First-principles data

anatase-type TiO2, film orientation: (001), biaxial strain: -2%, space group: I41/amd, axes: ideal anatase cell with a ≤ b
functional: r²SCAN+rVV10
remark: not checked against measurements; from finite fields, so perhaps 2-3% low
electronic dielectric constant along a: 6.10
high-frequency dielectric constant along b: 6.10
cc component of the high-frequency dielectric tensor ε∞: 5.59

Ba-doped SrTiO3 perovskite (3 Ba replacing Sr per 8 f.u.), Cm (No. 8), single SQS cell at zero stress, a ≤ b ≤ c in the pseudocubic setting
functional: PBEsol on r²SCAN+rVV10 geometries
remark: this method missed its lab check
electronic dielectric constant along a: 6.19
high-frequency dielectric constant along b: 6.15
cc component of the high-frequency dielectric tensor ε∞: 6.15

SrTiO3/CaHfO3 superlattice (perovskite structure, (001) orientation), 1 and 1 cation planes in turn, stress-free, space group Pc, pseudocubic axes a ≤ b
functional: PBEsol on r²SCAN+rVV10 geometries
remark: this method missed its lab check
electronic dielectric constant along a: 5.03
high-frequency dielectric constant along b: 5.03
cc component of the high-frequency dielectric tensor ε∞: 5.09

Al-doped rutile TiO2 with 2 Al replacing Ti and 1 O vacancy per 16 formula units, coherent (110) epitaxy on IrO2, most stable of the configurations tested, Cm, axes in the ideal rutile setting with a ≤ b
functional: LDA
remark: the same calculation in PBEsol on the r2SCAN+rVV10 structure missed its lab check; the rutile cell can't hold a distortion that may lower it; for one orientation of the dopants
electronic dielectric constant along a: 6.41
high-frequency dielectric constant along b: 6.41
cc component of the high-frequency dielectric tensor ε∞: 6.88